First-principles data

Al2HfNd [Pbcm, No. 57] by r2SCAN meta-GGA -> volume per atom 23 Å³/atom